First-principles data

| crystal | symmetry | system | functional | remark | calculated Eg [eV] |
|---|---|---|---|---|---|
| LiMgBN2 | I-4m2 | - | HSE06 | - | 3.84 |
| ScZrRuRh | P4mm | - | rev-vdW-DF2 | - | 0.00 |
| strontium hexafluorozirconate | Fm-3m | - | HSE06 | - | 9.35 |
| Sc2CuAl3 | Cm | - | HSE12s | - | 0.00 |
| BaPb2N2 | P-3m1 | - | HISS+SOC | - | 1.41 |
| PdB2O4 | C2/c | on the lattice of ZnB2O4 | HSE06 | doubtful | 1.16 |
| InGa3AlAs5 | R3m | - | HSE06 | - | 0.92 |
| BaSrGe2O6 | Fm-3m | - | PBEsol+D3(BJ) | - | 0.00 |
| HfTaAsP | P-6m2 | - | OFR2 | - | 0.00 |
| Ge3SSeTe | Cm | - | GLLB-SC | - | 0.67 |
| NaK2I3 | C2/m | - | r²SCAN | - | 4.47 |
| Ta2VC3 | P4/nmm | - | BEEF-vdW | - | 0.00 |